orthorhombic YAuAgIn (Imm2)
functional: SOGGA
atomic volume: 20.1 A^3/atom